monoclinic MnO$_{4}$Zr (P2$_{1}$/c, monoclinic) / DFT (PBEsol) / enthalpy of formation: -2.56 eV/atom
monoclinic NbS$_{5}$TeW$_{2}$ (Cm, monoclinic) / vdW-DF / calculated E$_{gap}$: 0.00 eV
orthorhombic Nb$_{2}$Ru$_{3}$Ti$_{3}$ (Cmmm, orthorhombic) / r2SCAN meta-GGA / enthalpy of formation: -0.48 eV/atom
orthorhombic BeSiN2 (Pna21), -0.5% biaxial strain in the (010) plane / DFT (PBEsol) / direction-averaged hole mass m$_{h}$ (harmonic mean): 0.778 m_0 / E$_{strained}$ − E$_{unstrained}$: 0.762 meV/atom / average in-plane stress (tensile positive): -2.746 GPa